First-principles data

SrAl2Si2 in P-3m1 | revPBE+D3(BJ) | N(E) within ~0.4 eV of E_F: 0.139 states/eV per atom
Al4PBi2Sb in P3m1, neutral missing P atom, 32-atom cell | DFT (PBE) | N(E) within ~0.4 eV of E_F: 0.188 states/eV per atom